First-principles data

[DFT-HSE06] ScPd2Sn(10-10) surface (space group P63/mmc), 7.7 Å film (remark: doubtful: it includes the strain energy of another functional's geometry): surface energy σ = 1.57 J/m2
[DD-r2SCANH] In5GaF8 (space group I-4), neutral Ga-on-In antisite (8-fold site), 28-atom cell: calculated maximum bandgap in the neighbourhood of the Fermi energy = 3.853 eV, calculated energy gap between occupied and unoccupied states = 3.853 eV
[DFT-r2SCAN] AgAl5(10-10) surface (space group P-3m1), 7.4 Å film: E_vac − EF = 4.25 eV
[DFT-r2SCAN] Mg3RuZn8 (space group P3m1), neutral Zn vacancy (site 1 of 4), 36-atom cell: maximum host-atom displacement Δr_max = 0.092 Å
[BEEF-vdW] MgAu8Al2 (space group P-1): electronic density of states near the Fermi level (within about 0.4 eV) = 0.242 states/eV per atom
[PBE0-1/3] Ba3As2S8 (space group P-3m1): calculated bandgap = 3.61 eV
[HISS] Ag2SnTe3(010) surface (space group Fdd2), 20.3 Å film: calculated min. direct gap = 0.951 eV
[PET-OMat-S (machine-learned potential)] MgPbSSe (space group P-6m2), Sb incorporated on the S sublattice (SbS) (next to 6 Mg), 1 in 8: ΔE_sub = 2.79 eV